Calculated properties

MACE-MPA-0 (machine-learned potential) gives RbRu2Ge2 [Fddd] a G_H of 28.18 GPa and a polycrystalline Young's modulus (Hill) of 75.55 GPa.